With LAK on r2SCAN geometries, we obtain for an O atom (bonded to 2 Ga and 1 Zn at 1.83 to 1.92 Å) in a-InGaZnO4 (low density, 4.75 g/cc) (pristine, quenched model 5) (remark: such values missed their lab check; a learned potential made the glass) a ¹⁷O NMR quadrupolar coupling parameter C_Q of 5.05 MHz.